- Hf₃Te₂ (I4/mmm, No. 139): rev-vdW-DF2 volumetric mass density 10.71 g/cm3, energy relative to the most stable decomposition products -14 meV atom⁻¹, N(E_F) 0.48 per eV per atom